| Crystal | Symmetry | Case | Functional | Remark | Surface energy [J/m²] |
|---|---|---|---|---|---|
| TiPo | P6_3/mmc, hexagonal | (10-10) face, 9.7 Å film | LDA | doubtful: it includes the strain energy of another functional's geometry | 0.70 |
| HfAs | Cmcm, orthorhombic | (010) face, 9.7 Å film | PBEsol | - | 1.31 |